Calculated properties

Ga-Zn-O in the amorphous phase (Ga:Zn at. ratio 1:5), Zn atom (bonded to 4 O; 2.45 Å from the defect) at interstitial H (charge +1; as a hydroxyl; nearest metals Zn at 2.4 Å, Zn at 2.5 Å, Zn at 2.6 Å, Zn at 2.8 Å and Zn at 2.8 Å) | HSE06 on r2SCAN geometries (remark: such values missed their lab check; a learned potential made the glass) | QCC C_Q for Zn-67: 17.6 MHz
In-Zn-O in the amorphous phase (In:Zn at. ratio 1:5), Zn atom (bonded to 5 O; to 4 O without the defect; 2.58 Å from the defect) at interstitial H (charge +1; as a hydroxyl; nearest metals Zn at 2.4 Å, Zn at 2.5 Å, Zn at 2.5 Å, Zn at 2.6 Å and Zn at 2.6 Å) | HSE06 on r2SCAN geometries (remark: such values missed their lab check; a learned potential made the glass; includes a lasting rearrangement of the glass) | QCC C_Q for Zn-67: -14.4 MHz
In-Zn-O in the amorphous phase (In:Zn at. ratio 1:3), Zn atom (bonded to 4 O; 3.44 Å from the defect) at an O vacancy (charge +2; the missing O was bonded to 1 In and 3 Zn; nearest metals Zn at 2.1 Å, Zn at 2.1 Å, In at 2.5 Å, Zn at 2.8 Å and In at 3.3 Å) | r²SCAN (remark: such values missed their lab check; a learned potential made the glass) | QCC C_Q for Zn-67: -21.2 MHz | EFG tensor asymmetry: 0.86
amorphous Ga-Zn oxide (Ga:Zn = 1:1), Zn atom (bonded to 4 O; 3.81 Å from the defect) at an O vacancy holding one H (charge -1; as H on metal; the missing O was bonded to 2 Ga and 1 Zn; nearest metals Ga at 1.2 Å, Ga at 1.7 Å, Zn at 2.7 Å, Ga at 3.5 Å and Zn at 3.6 Å) | LAK on r2SCAN geometries (remark: such values missed their lab check; a learned potential made the glass; metals trap two of the electrons) | QCC C_Q for Zn-67: 18.9 MHz